[HISS] m-zirconium dioxide, As-for-Zr substitution, spin magnetic moments of 0 and 1 μB in charge states +1 and 0, respectively (remark: one charge is never the lowest (negative U); one vibration describes it poorly; the host also self-traps holes; such values missed their lab check): emission width at 0 K (hole capture at charge 0) = 0.47 eV
[DFT (r2SCAN)] 4H-SiC (space group P63mc), F on C's site next to interstitial F, on the quasi-cubic site of C, net spin 0 μB at charge +2 and 1 μB at charge +1 (remark: such values missed their lab check): emission width at 0 K (electron capture at charge +2) = 0.28 eV, emission width at 0 K (hole capture at charge +1) = 0.29 eV
[hybrid DFT (HSE06)] wurtzite aluminum nitride (space group P6_3mc, no. 186), Re-for-Al substitution, M_tot = 0 μ_B at q = 0, M_tot = 1 μ_B at q = -1, metastable state at q = -1 (remark: such values missed their lab check): emission width at 0 K (hole capture at charge -1) = 0.52 eV
[DD-r2SCAN] baddeleyite-type hafnia, defect pair of a Hf vacancy defect and a W-for-Hf substitution, M_tot = 1 μ_B at q = +1, M_tot = 0 μ_B at q = 0, metastable state at q = 0 (remark: one charge is never the lowest (negative U); such values missed their lab check): emission width at 0 K (electron capture at charge +1) = 0.53 eV